We ran DFT (r2SCAN) on Ca2HgO2(O2) [C2/m] and found that its mass density is 5.29 g/cm³ and its cohesive energy is 4.29 eV atom⁻¹.

We ran DFT (r2SCAN) on Fe7Pd6 [Pbam] and found that its mass density is 9.73 g/cm³, its E_compound − E_competing phases is 59 meV per atom, its cohesive energy is 4.45 eV atom⁻¹ and its Fermi-level density of states is 0.45 per eV per atom.